First-principles data

Crystal	Space group	System	Theory	Remark	Result
ErAu	Pm-3m	(100) surface, ending in Au over Er	r²SCAN	-	work function 4.43 eV
Zn3TeSe2	Cc	point defect Se(i)	r²SCAN+rVV10 with HSE06 band edges	-	zero phonon line (electron capture at charge +1) 1.97 eV; relaxation energy (electron capture at charge +1) 0.21 eV; mean phonon energy (electron capture at charge +1) 21 meV; lower bound on the Huang Rhys factor (electron capture at charge +1) 10.1; classical barrier to nonradiative capture (electron capture at charge +1) 3.68 eV; emission peak if radiative (electron capture at charge +1) 1.76 eV
ordered SrSe0.75S0.25	R-3m	point defect Va(Se), Wyckoff position 6c at (0, 0, 0.25), growth conditions giving the defect its lowest formation energy	r²SCAN+rVV10 with HSE06 band edges	further charges may be stable	formation energy with Fermi level in mid gap -0.57 eV
YIrGe2	Immm	neutral point defect Va(Y), Wyckoff position 4i (0, 0, 0.21), Y-rich limit	r²SCAN	-	formation energy 4.02 eV
half-Heusler ScPdSb	-	point defect Va(Sb)	r²SCAN with HSE06 band edges	further charges may be stable	unpaired electrons (charge +1) 0.00; unpaired electrons (charge 0) 1
MgPdPt2O6	Cmmm	point defect Al(Mg), in equilibrium with the host's decomposition products	r²SCAN with HSE06 band edges	further charges may be stable	formation energy with Fermi level at valence band top (charge +1) 1.14 eV
CaGa2As2	R-3m	point defect Ge(As), Δμ at the growth limit of lowest defect ΔHf	r²SCAN with HSE06 band edges	Its formation energy is below zero at every Fermi level, so either the crystal takes up this defect in bulk, or a competing phase that would limit it isn't listed	formation energy with Fermi level at valence band top (charge 0) -0.18 eV; formation energy with Fermi level at valence band top (charge -1) -0.18 eV
SrMg2Ir	Cmcm	(010) surface plane, terminated by Sr over 2 Mg	r²SCAN	-	tensile surface stress averaged over directions 0.7 N/m
Sr2ScNbO6	P21/c	(001) surface plane, terminated by 2 O over ScNb, from the bulk band edges	HSE06	-	ionization energy 6.83 eV
cubic ZnSe	-	Li(Zn)-In(Zn) associate	HSE06	-	net spin moment (charge 0) 0 μB
Ti2Ir2BiAs	Pm	point defect Sn(As), Wyckoff 1b, (x, y, z) = (0.62, 0.5, 0.39)	HSE06	-	transition level above valence band (0/-1) 0.01 eV; transition level below conduction band (0/-1) 1.23 eV
ordered MgTe0.5Se0.5	P3m1	point defect Se(i)	r²SCAN+rVV10 with HSE06 band edges	-	transition level above valence band (+1/0) 0.52 eV; transition level below conduction band (+1/0) 2.15 eV; transition level above valence band (0/-2) 1.57 eV; transition level below conduction band (0/-2) 1.10 eV
hexagonal perovskite Ba5Ta4O15	-	point defect C(O), site 3e, (x, y, z) = (0.5, 0, 0), μ limit with the lowest defect E_form	r²SCAN with HSE06 band edges	further charges may be stable	formation energy with Fermi level in mid gap 3.93 eV
NdMoO4Br	P-1	point defect Mo(Nd), 2i site, fractional coordinates 0.1, 0.36, 0.23, growth regime where this defect forms most readily	r²SCAN with HSE06 band edges	further charges may be stable	formation energy with Fermi level in mid gap 2.51 eV
C49 TiSi2	-	(110) surface plane, terminated by Ti over Si	r²SCAN	-	tensile surface stress averaged over directions 1.3 N/m
BaSi(PO4)2	C2/m	hole trapped by its own lattice distortion	r²SCAN	-	trapping energy 0.62 eV; level above valence band 2.31 eV; distortion energy 1.69 eV; hopping barrier 0.12 eV